DFT results

Crystal  Symmetry  System  Functional  Remark  Result
Al  Fm3̄m, no. 225  Hf substituting for Al at an intrinsic stacking fault (ISF) on (111), relative to its site in the bulk  PBEsol on rescaled r²SCAN geometries (VASP)  not checked against measurements; the reference site may not be converged  E_seg (hexagonal stacking, 1.2 Å from the fault midplane) -0.140 eV; site energy ΔE in a cubic (ABC) stacking environment, 3.5 Å from the central plane of the planar defect -0.062 eV
amorphous In-Ga-Zn oxide (In:Ga:Zn = 5:1:3)  -  O atom (bonded to 2 In and 2 Zn; 3.25 Å from the defect) at an O vacancy (charge 0; the missing O was bonded to 3 In and 1 Zn; nearest metals Zn at 1.6 Å, In at 2.0 Å, In at 2.2 Å, In at 2.4 Å and In at 3.6 Å)  r2SCAN  not checked against measurements; a learned potential made the glass; it may ionize in a larger cell; with the core hole its sign may differ  initial-state contribution to the O 1s binding energy shift from the average over O atoms in the defect-free film 0.09 eV; defect-induced initial-state shift in the O 1s binding energy of the same atom -0.10 eV